Simulation summary

SrAg₄PSb [R3m, #160], (0001) in-plane biaxial strain of -3%; DFT (PBEsol); out-of-plane strain ε⊥ for the (0001) orientation 2.804 %